First-principles data

## tetragonal Zn2Nb (No. 139)
rev-vdW-DF2 results
remark: without LO-TO splitting
top zone-centre optical mode: 211 1/cm

## orthorhombic Ca2SrSiCl2 (No. 71)
r2SCAN+rVV10 results
remark: without LO-TO splitting
top zone-centre optical mode: 290 1/cm

## hexagonal CaBaSe2 (No. 194), on the lattice of BaCaS2
DFT-PBEsol results
remark: without LO-TO splitting
top zone-centre optical mode: 271 1/cm

## cubic InSn3O (No. 221), -1% biaxial strain in the (001) plane
DFT-HSE06 results
remark: without LO-TO splitting
top zone-centre optical mode: 94 1/cm

## tetragonal Bi2O2Se (No. 139)
DFT-PBEsol results
remark: without LO-TO splitting
top zone-centre optical mode: 433 1/cm

## monoclinic Ta2GaTiC4 (No. 10)
DFT-PBEsol results
remark: without LO-TO splitting
top zone-centre optical mode: 721 1/cm

## marcasite-type FeSe2
DFT-r2SCAN results
remark: without LO-TO splitting
top zone-centre optical mode: 318 1/cm

## tetragonal Zr2Si (No. 140), on the lattice of Zr2Ge
DFT-HSE06 results
remark: without LO-TO splitting
top zone-centre optical mode: 329 1/cm